Calculated properties

## PtIrTe₄ (space group No. 10)
r2SCAN+rVV10 results
electrons per atom (filled shells, Te 5p): 4.1
band centre from the Fermi level (filled shells, Te 5p): -3.52 eV

## TiI3Br (space group P21/m)
r2SCAN+rVV10 results
electrons per atom (filled shells, Ti 3d): 2.7
band centre from the valence band top (filled shells, Ti 3d): -1.92 eV
electrons per atom (filled shells, I 5p): 5.2
band centre from the valence band top (filled shells, I 5p): -1.46 eV
electrons per atom (filled shells, Br 4p): 5.3
band centre from the valence band top (filled shells, Br 4p): -2.27 eV

## Sr₂MnTaO₆ (space group No. 14)
r2SCAN+U results
electrons per atom (filled shells, Mn 3d): 4.9
band centre from the valence band top (filled shells, Mn 3d): -4.09 eV
electrons per atom (filled shells, Ta 5d): 2.4
band centre from the valence band top (filled shells, Ta 5d): -4.87 eV
electrons per atom (filled shells, O 2p): 5.1
band centre from the valence band top (filled shells, O 2p): -3.41 eV

## Ba₃Ga₂Si₄ (space group No. 12)
r2SCAN results
electrons per atom (filled shells, Ba 5p): 6.0
band centre from the Fermi level (filled shells, Ba 5p): -13.79 eV
electrons per atom (filled shells, Ga 4s): 1.1
band centre from the Fermi level (filled shells, Ga 4s): -7.48 eV
electrons per atom (filled shells, Ga 4p): 2.7
band centre from the Fermi level (filled shells, Ga 4p): -3.30 eV

## Li₄Rh₂TlIn (space group No. 115)
r2SCAN results
electrons per atom (filled shells, Rh 4d): 8.7
band centre from the Fermi level (filled shells, Rh 4d): -1.82 eV
electrons per atom (filled shells, Tl 6s): 1.4
band centre from the Fermi level (filled shells, Tl 6s): -7.24 eV
electrons per atom (filled shells, Tl 6p): 2.4
band centre from the Fermi level (filled shells, Tl 6p): -2.39 eV

## HfPd₂Pt (space group No. 139)
r2SCAN results
electrons per atom (filled shells, Hf 5d): 2.8
band centre from the Fermi level (filled shells, Hf 5d): -3.08 eV
electrons per atom (filled shells, Pd 4d): 9.2
band centre from the Fermi level (filled shells, Pd 4d): -2.98 eV
electrons per atom (filled shells, Pt 5d): 9.0
band centre from the Fermi level (filled shells, Pt 5d): -3.30 eV

## K₃Tl₂AgI₆ (space group No. 12)
r2SCAN+rVV10 results
electrons per atom (filled shells, K 3p): 6.0
band centre from the valence band top (filled shells, K 3p): -13.00 eV
electrons per atom (filled shells, Tl 6s): 2.0
band centre from the valence band top (filled shells, Tl 6s): -3.72 eV
electrons per atom (filled shells, Tl 6p): 1.0
electrons per atom (filled shells, Ag 4d): 10

## PtAlGe (space group No. 216)
r2SCAN results
electrons per atom (filled shells, Pt 5d): 9.0
band centre from the Fermi level (filled shells, Pt 5d): -4.33 eV
electrons per atom (filled shells, Al 3p): 1.9
band centre from the Fermi level (filled shells, Al 3p): -4.49 eV
electrons per atom (filled shells, Ge 4s): 1.4
band centre from the Fermi level (filled shells, Ge 4s): -8.83 eV